Relaxed structures from a DFT study of N on As's site at the As core of the perfect 60° dislocation in GaAs (F-43m)

They can include metastable forms and reference structures, such as a clean host or a free molecule. Learned potentials proposed many of the starting structures, and made any amorphous part.

The defect in the dipole's cell (As287Ga288N, charge +2), relaxed in r2SCAN:
576
Lattice="18.9511 -19.7375 -0.8986 22.6495 19.7375 0.508 0 0 16.0337" pbc="T T T"
As 24.814 -0.433 -0.223
As 23.007 -3.706 0.01
Ga 18.317 -2.88 -0.011
Ga 25.318 -2.87 0.015
Ga 23.18 -6.171 0.139
As 16.073 -3.743 0.075
As 20.651 -16.858 0.207
Ga 23.03 -16.021 0.203
As 23.19 -13.555 0.236
As 25.607 -10.27 0.232
Ga 20.928 -9.451 0.22
As 20.871 -6.989 0.158
As 27.958 -6.918 0.208
Ga 16.261 -6.183 0.215
As 30.338 -3.436 0.191
Ga 16.122 -16.036 0.264
As 16.276 -13.581 0.326
Ga 25.553 -12.76 0.255
Ga 18.58 -12.74 0.263
As 18.623 -10.283 0.264
Ga 27.954 -9.437 0.274
Ga 30.302 -5.993 0.274
Ga 11.566 -2.836 0.285
Ga 14.067 -9.476 0.384
As 14.005 -7.052 0.384
As 11.785 -10.29 0.511
Ga 32.882 -2.742 0.495
Ga 9.499 -6.349 0.614
As 7.181 -7.032 0.723
As 40.449 -0.435 0.66
As 33.51 -0.32 0.737
Ga 35.921 0.441 0.692
As 9.482 -3.959 0.753
As 36.461 2.866 0.837
Ga 5.22 -2.838 0.865
As 5.85 -0.432 1.029
Ga 1.224 0.44 1.041
Ga 32.139 3.967 1.008
Ga 34.444 7.041 0.96
Ga 8.325 0.348 1.06
As 32.13 6.355 1.063
As 8.828 2.781 1.159
As 29.902 3.106 1.15
Ga 27.563 7.078 1.244
Ga 29.822 10.294 1.163
Ga 11.331 3.482 1.296
As 11.309 6.016 1.263
Ga 13.648 6.918 1.333
As 13.657 9.44 1.278
As 27.529 9.502 1.258
Ga 25.347 13.596 1.335
Ga 25.444 3.742 1.42
As 18.391 6.139 1.414
As 25.312 6.189 1.358
Ga 20.7 6.974 1.407
As 20.667 9.438 1.378
Ga 16.001 10.266 1.351
Ga 22.973 10.28 1.351
As 23.04 12.74 1.378
As 16.068 12.755 1.355
Ga 18.428 13.554 1.395
As 25.543 16.051 1.414
As 14.333 -0.564 1.519
As 16.221 2.818 1.474
As 23.204 2.859 1.512
Ga 18.532 3.672 1.497
As 18.634 16.02 1.458
Ga 21.009 16.864 1.462
Ga 16.588 0.368 1.637
Ga 23.611 0.419 1.738
As 21.348 -0.44 1.752
As 28.27 -0.359 1.781
As 19.504 -3.713 2.016
Ga 21.786 -2.88 1.982
As 26.601 -3.656 2.064
Ga 14.902 -2.919 2.061
Ga 28.95 -2.772 2.123
Ga 30.27 0.898 2.071
Ga 19.539 -16.022 2.217
Ga 22.041 -12.732 2.24
As 22.093 -10.266 2.228
Ga 24.424 -9.45 2.226
As 17.415 -7.008 2.219
As 24.387 -6.974 2.16
Ga 19.696 -6.169 2.153
Ga 26.717 -6.136 2.187
As 17.203 -16.883 2.256
As 19.711 -13.563 2.261
Ga 15.18 -12.729 2.343
As 29.118 -10.313 2.3
Ga 17.483 -9.457 2.271
As 31.479 -6.888 2.31
As 12.677 -3.765 2.304
As 15.199 -10.293 2.371
Ga 12.841 -6.198 2.369
Ga 10.641 -9.52 2.535
Ga 33.858 -6.125 2.454
As 34.023 -3.64 2.506
As 10.613 -7.12 2.596
Ga 36.46 -2.865 2.567
Ga 6.084 -6.199 2.749
As 36.983 -0.433 2.685
Ga 39.366 0.418 2.671
Ga 8.475 -3.072 2.796
Ga 32.576 0.724 2.785
As 6.176 -3.768 2.859
Ga 35.462 3.787 2.859
As 35.54 6.209 2.944
As 2.331 -0.413 3.024
Ga 4.732 0.433 3.034
As 33.171 3.082 2.982
As 9.115 -0.72 3.102
As 5.214 2.87 3.104
Ga 30.996 7.116 3.089
As 30.965 9.518 3.145
Ga 7.647 3.637 3.154
Ga 28.761 3.902 3.171
As 7.757 6.124 3.169
As 28.716 6.31 3.231
Ga 10.135 6.899 3.248
As 12.66 2.712 3.328
As 24.113 9.456 3.348
Ga 12.489 10.318 3.262
Ga 26.395 10.307 3.277
As 26.435 12.745 3.326
As 26.595 2.912 3.431
Ga 14.976 3.639 3.439
As 14.874 6.124 3.364
As 21.875 6.156 3.417
Ga 17.202 6.964 3.405
Ga 24.156 7.004 3.364
As 17.18 9.442 3.365
Ga 19.509 10.262 3.382
As 19.58 12.73 3.397
Ga 21.91 13.567 3.39
Ga 24.46 16.896 3.428
Ga 13.163 0.244 3.465
As 19.75 2.854 3.527
Ga 22.029 3.698 3.499
As 22.121 16.026 3.455
As 17.852 -0.445 3.698
Ga 20.126 0.405 3.706
Ga 27.04 0.495 3.733
As 24.815 -0.433 3.784
As 23.007 -3.706 4.017
Ga 18.315 -2.873 3.99
Ga 25.318 -2.87 4.023
Ga 23.18 -6.171 4.148
As 16.073 -3.752 4.078
As 20.651 -16.859 4.214
Ga 23.028 -16.025 4.212
As 23.191 -13.557 4.244
As 25.607 -10.269 4.242
Ga 20.929 -9.452 4.229
As 20.871 -6.989 4.166
As 27.958 -6.917 4.217
Ga 16.26 -6.191 4.22
As 30.339 -3.435 4.2
Ga 16.123 -16.038 4.272
As 16.277 -13.582 4.333
Ga 25.553 -12.758 4.267
Ga 18.581 -12.741 4.271
As 18.623 -10.283 4.272
Ga 27.954 -9.436 4.285
Ga 30.303 -5.992 4.283
Ga 14.06 -9.458 4.375
As 13.99 -7.027 4.359
Ga 11.658 -3.013 4.399
As 11.167 -0.64 4.435
As 11.784 -10.289 4.517
Ga 32.884 -2.742 4.503
Ga 9.475 -6.362 4.624
As 7.164 -7.048 4.732
As 40.457 -0.435 4.662
As 33.512 -0.32 4.746
Ga 35.923 0.44 4.701
As 9.481 -3.98 4.756
As 36.462 2.866 4.845
Ga 5.183 -2.85 4.884
Ga 1.236 0.439 5.035
Ga 32.138 3.968 5.016
Ga 34.444 7.042 4.967
As 5.739 -0.437 5.071
Ga 8.157 0.348 5.066
As 32.13 6.356 5.071
As 8.827 2.758 5.155
As 29.901 3.107 5.158
Ga 29.815 10.281 5.171
Ga 11.359 3.462 5.292
As 11.314 6.01 5.27
Ga 13.65 6.928 5.344
Ga 27.56 7.073 5.252
As 13.658 9.448 5.289
As 27.522 9.495 5.267
Ga 25.338 13.591 5.345
Ga 25.441 3.74 5.428
As 18.402 6.153 5.423
As 25.309 6.186 5.366
Ga 20.708 6.981 5.417
As 20.67 9.444 5.387
Ga 16.004 10.272 5.36
Ga 22.974 10.281 5.36
As 23.035 12.74 5.387
As 16.07 12.76 5.364
Ga 18.431 13.557 5.403
As 25.517 16.044 5.426
As 16.247 2.839 5.482
As 23.202 2.858 5.52
Ga 18.55 3.688 5.51
As 18.637 16.022 5.465
Ga 21.013 16.865 5.467
As 14.451 -0.528 5.577
Ga 16.682 0.394 5.684
Ga 23.607 0.418 5.742
As 21.343 -0.438 5.754
As 28.268 -0.358 5.791
As 19.502 -3.711 6.018
Ga 21.785 -2.879 5.988
As 26.6 -3.655 6.073
Ga 14.929 -2.919 6.07
Ga 28.949 -2.772 6.132
Ga 30.268 0.898 6.081
Ga 19.54 -16.026 6.226
Ga 22.041 -12.735 6.249
As 22.093 -10.268 6.237
Ga 24.424 -9.451 6.236
As 17.413 -7.01 6.226
As 24.387 -6.974 6.17
Ga 19.694 -6.168 6.158
Ga 26.716 -6.136 6.197
As 17.205 -16.883 6.265
As 19.711 -13.565 6.27
Ga 15.178 -12.723 6.344
As 29.119 -10.315 6.308
Ga 17.482 -9.458 6.278
As 31.48 -6.886 6.319
As 15.193 -10.285 6.366
Ga 12.874 -6.266 6.403
As 12.747 -3.856 6.388
Ga 10.638 -9.522 6.543
Ga 33.859 -6.123 6.464
As 34.025 -3.638 6.515
As 10.615 -7.124 6.6
Ga 36.464 -2.864 6.575
As 36.991 -0.433 6.693
Ga 39.377 0.416 6.679
Ga 6.076 -6.207 6.759
Ga 8.467 -3.085 6.796
Ga 32.576 0.724 6.792
As 6.168 -3.777 6.864
Ga 35.462 3.787 6.867
As 2.291 -0.413 7.047
As 33.171 3.082 6.99
As 35.539 6.21 6.951
As 9.061 -0.721 7.094
Ga 4.665 0.442 7.072
As 5.209 2.868 7.115
Ga 30.994 7.112 7.098
Ga 7.654 3.628 7.154
Ga 28.759 3.9 7.18
As 7.76 6.117 7.175
As 28.714 6.308 7.239
As 30.963 9.514 7.154
As 12.665 2.713 7.336
Ga 10.139 6.894 7.253
Ga 12.489 10.321 7.272
Ga 26.393 10.304 7.287
As 26.429 12.741 7.335
As 26.592 2.911 7.44
Ga 14.986 3.641 7.445
As 14.876 6.125 7.372
As 21.878 6.159 7.427
Ga 17.203 6.968 7.413
Ga 24.158 7.005 7.374
As 17.18 9.445 7.374
As 24.111 9.455 7.358
Ga 19.509 10.263 7.391
As 19.577 12.73 7.407
Ga 21.906 13.566 7.4
Ga 24.445 16.892 7.444
Ga 13.146 0.249 7.458
As 19.758 2.858 7.54
Ga 22.035 3.702 7.511
As 22.11 16.025 7.467
As 17.896 -0.44 7.734
Ga 20.159 0.411 7.729
Ga 27.033 0.494 7.742
As 24.806 -0.432 7.794
As 23.003 -3.704 8.025
Ga 18.333 -2.875 8.005
Ga 25.315 -2.869 8.031
As 16.092 -3.748 8.092
As 20.65 -16.859 8.227
Ga 23.029 -16.027 8.224
Ga 20.926 -9.451 8.236
As 20.867 -6.987 8.173
As 27.959 -6.92 8.226
Ga 16.267 -6.191 8.231
Ga 23.177 -6.169 8.156
As 30.339 -3.436 8.209
Ga 16.123 -16.035 8.279
As 16.274 -13.577 8.338
As 23.191 -13.559 8.255
Ga 25.556 -12.767 8.276
Ga 18.579 -12.741 8.279
As 18.621 -10.283 8.28
As 25.608 -10.275 8.251
Ga 27.955 -9.44 8.293
Ga 30.303 -5.993 8.293
Ga 14.071 -9.485 8.392
As 14.013 -7.064 8.39
Ga 11.644 -3.015 8.407
As 11.137 -0.645 8.409
As 11.785 -10.291 8.525
Ga 32.885 -2.742 8.512
Ga 9.476 -6.372 8.629
As 7.163 -7.053 8.739
As 40.451 -0.436 8.681
Ga 35.926 0.44 8.707
As 9.473 -3.99 8.758
As 33.514 -0.32 8.753
Ga 5.181 -2.855 8.891
As 36.462 2.866 8.853
Ga 32.138 3.966 9.024
Ga 34.443 7.04 8.975
As 5.72 -0.439 9.081
Ga 8.134 0.337 9.074
Ga 1.227 0.44 9.067
As 32.129 6.354 9.079
As 8.823 2.745 9.162
As 29.901 3.105 9.166
Ga 29.813 10.277 9.18
Ga 11.357 3.451 9.304
As 11.313 6.002 9.278
Ga 27.559 7.071 9.261
As 13.657 9.446 9.297
As 27.52 9.492 9.276
Ga 25.441 3.739 9.439
As 18.4 6.152 9.431
As 25.308 6.185 9.376
Ga 13.648 6.925 9.352
Ga 20.706 6.98 9.426
As 20.668 9.443 9.396
Ga 16.002 10.271 9.37
Ga 22.972 10.28 9.369
As 23.032 12.738 9.397
As 16.069 12.759 9.374
Ga 18.429 13.556 9.414
Ga 25.335 13.589 9.355
As 25.515 16.042 9.437
As 16.243 2.836 9.493
As 23.201 2.858 9.533
Ga 18.546 3.687 9.519
As 18.634 16.022 9.476
Ga 21.009 16.865 9.482
As 14.444 -0.534 9.58
Ga 16.674 0.39 9.692
As 21.342 -0.437 9.783
As 28.267 -0.359 9.797
Ga 23.606 0.418 9.761
As 19.508 -3.711 10.035
Ga 21.789 -2.878 10.001
As 26.599 -3.656 10.08
Ga 14.931 -2.919 10.077
Ga 28.948 -2.772 10.14
Ga 30.269 0.896 10.084
Ga 19.538 -16.022 10.237
As 22.091 -10.266 10.244
Ga 24.423 -9.451 10.242
As 17.415 -7.009 10.239
As 24.386 -6.974 10.176
Ga 19.696 -6.168 10.171
Ga 26.715 -6.136 10.204
As 17.202 -16.881 10.273
As 19.709 -13.563 10.278
Ga 22.04 -12.732 10.257
As 29.118 -10.322 10.317
Ga 17.483 -9.458 10.289
As 31.479 -6.89 10.329
Ga 15.181 -12.731 10.358
As 15.198 -10.295 10.387
Ga 12.874 -6.273 10.409
As 12.752 -3.863 10.383
Ga 33.857 -6.127 10.474
As 34.023 -3.64 10.524
Ga 10.639 -9.525 10.552
As 10.615 -7.126 10.608
Ga 36.461 -2.865 10.586
As 36.984 -0.433 10.704
Ga 39.367 0.419 10.692
Ga 6.075 -6.209 10.766
Ga 8.464 -3.096 10.801
Ga 32.576 0.723 10.799
As 6.164 -3.78 10.873
Ga 35.461 3.787 10.876
As 33.171 3.081 10.998
As 35.539 6.209 10.96
As 9.049 -0.733 11.097
As 2.312 -0.414 11.069
Ga 4.705 0.43 11.111
As 5.21 2.864 11.128
Ga 30.995 7.111 11.106
Ga 7.652 3.611 11.162
Ga 28.761 3.899 11.188
As 7.761 6.105 11.187
As 28.715 6.307 11.248
As 30.964 9.513 11.162
Ga 10.138 6.885 11.263
Ga 12.488 10.314 11.282
Ga 26.391 10.302 11.295
As 26.428 12.738 11.344
As 12.656 2.704 11.355
As 26.594 2.911 11.449
As 14.872 6.123 11.38
As 21.873 6.155 11.437
Ga 17.199 6.964 11.421
Ga 24.154 7.002 11.384
As 17.178 9.441 11.384
As 24.109 9.453 11.367
Ga 19.507 10.261 11.4
As 19.578 12.729 11.417
Ga 21.907 13.565 11.411
Ga 13.179 0.246 11.485
Ga 14.971 3.639 11.452
Ga 22.027 3.697 11.522
As 22.114 16.025 11.479
Ga 24.451 16.894 11.458
As 19.747 2.854 11.552
Ga 20.123 0.407 11.749
As 17.849 -0.444 11.764
As 24.814 -0.433 11.804
Ga 27.039 0.494 11.751
As 23.007 -3.706 12.036
Ga 18.325 -2.874 12.016
Ga 25.318 -2.871 12.041
As 16.086 -3.747 12.104
As 20.651 -16.858 12.235
Ga 23.029 -16.022 12.233
Ga 20.927 -9.451 12.245
As 20.87 -6.989 12.184
As 27.958 -6.919 12.233
Ga 16.263 -6.189 12.243
Ga 23.18 -6.17 12.164
As 30.338 -3.436 12.216
Ga 16.122 -16.036 12.29
As 23.19 -13.556 12.262
Ga 25.554 -12.763 12.279
Ga 18.579 -12.74 12.289
As 18.622 -10.282 12.29
As 25.607 -10.273 12.257
Ga 27.954 -9.438 12.299
Ga 30.302 -5.993 12.3
As 16.275 -13.581 12.351
Ga 14.068 -9.481 12.405
As 14.008 -7.058 12.405
Ga 11.661 -3.038 12.404
As 11.15 -0.67 12.357
As 11.784 -10.29 12.536
Ga 32.882 -2.742 12.52
Ga 9.477 -6.371 12.638
As 7.166 -7.052 12.745
As 40.449 -0.435 12.689
Ga 35.921 0.44 12.717
As 9.483 -3.99 12.763
As 33.509 -0.32 12.762
Ga 5.19 -2.842 12.902
As 36.461 2.866 12.862
Ga 32.138 3.966 13.033
Ga 34.443 7.041 12.985
As 5.803 -0.447 13.115
Ga 1.226 0.44 13.073
As 32.13 6.354 13.089
Ga 8.302 0.289 13.17
As 8.829 2.739 13.177
As 29.902 3.106 13.176
Ga 29.815 10.277 13.188
Ga 11.324 3.436 13.319
As 11.31 5.991 13.289
Ga 27.56 7.072 13.269
As 13.655 9.435 13.308
As 27.522 9.493 13.284
Ga 25.442 3.739 13.447
As 18.39 6.141 13.441
As 25.309 6.185 13.384
Ga 13.641 6.91 13.364
Ga 20.699 6.974 13.436
As 20.665 9.437 13.405
Ga 15.999 10.263 13.38
Ga 22.971 10.278 13.379
As 23.035 12.737 13.406
As 16.067 12.754 13.383
Ga 18.428 13.553 13.424
Ga 25.34 13.59 13.365
As 25.525 16.043 13.448
As 16.219 2.822 13.501
As 23.203 2.857 13.539
Ga 18.529 3.675 13.532
As 18.634 16.019 13.485
Ga 21.01 16.864 13.491
As 14.326 -0.527 13.678
Ga 16.591 0.375 13.726
As 21.346 -0.44 13.783
As 28.27 -0.359 13.806
Ga 23.609 0.417 13.765
As 19.505 -3.713 14.043
Ga 21.786 -2.881 14.01
As 26.601 -3.656 14.089
Ga 14.91 -2.91 14.076
Ga 28.95 -2.773 14.149
Ga 30.269 0.898 14.097
Ga 19.539 -16.022 14.244
Ga 24.424 -9.451 14.25
As 17.415 -7.009 14.248
As 24.387 -6.975 14.185
Ga 19.696 -6.169 14.179
Ga 26.716 -6.137 14.212
As 17.203 -16.882 14.282
As 19.71 -13.562 14.287
Ga 22.04 -12.731 14.265
As 22.093 -10.265 14.253
As 29.117 -10.316 14.323
Ga 17.482 -9.457 14.298
As 31.478 -6.888 14.336
Ga 15.18 -12.728 14.368
As 15.197 -10.291 14.398
Ga 12.871 -6.266 14.428
As 12.738 -3.857 14.405
Ga 33.857 -6.125 14.48
As 34.022 -3.64 14.532
Ga 10.638 -9.523 14.563
As 10.615 -7.125 14.617
Ga 36.46 -2.865 14.593
As 36.983 -0.433 14.711
Ga 39.366 0.419 14.699
Ga 6.098 -6.19 14.773
Ga 8.513 -3.05 14.806
Ga 32.575 0.725 14.81
As 6.208 -3.754 14.873
Ga 35.462 3.787 14.885
As 33.171 3.082 15.007
As 35.539 6.21 14.969
As 2.312 -0.413 15.071
Ga 4.703 0.431 15.091
As 5.213 2.867 15.133
Ga 30.995 7.113 15.116
As 9.408 -0.756 15.208
Ga 7.655 3.627 15.167
Ga 28.761 3.901 15.197
As 7.758 6.117 15.191
As 30.964 9.515 15.172
As 28.715 6.308 15.257
Ga 10.136 6.894 15.264
Ga 12.488 10.318 15.288
Ga 26.399 10.311 15.303
As 12.544 2.585 15.378
As 14.837 6.055 15.389
As 21.876 6.156 15.443
Ga 17.172 6.926 15.43
Ga 24.158 7.006 15.391
As 17.165 9.415 15.392
As 24.116 9.458 15.375
Ga 19.497 10.247 15.408
As 19.573 12.718 15.425
As 26.446 12.751 15.351
Ga 21.904 13.56 15.418
Ga 12.75 0.053 15.527
As 26.595 2.911 15.457
Ga 14.911 3.54 15.467
Ga 22.03 3.699 15.527
As 22.115 16.022 15.486
Ga 24.453 16.893 15.463
As 19.751 2.853 15.555
As 17.867 -0.449 15.746
Ga 20.135 0.407 15.745
N 11.181 -1.011 15.808
Ga 27.039 0.494 15.758
